Computed values

* (C10H6)(C8H4N2) (space group P-1, triclinic): r²SCAN+rVV10 ΔE_hull 379 meV/atom, cohesive energy 5.48 eV per atom, density 1.32 g/cm³
* C4H8N10O2 (space group P-1, triclinic): r²SCAN+rVV10 ΔE_hull 317 meV/atom, cohesive energy 4.38 eV per atom, density 1.77 g/cm³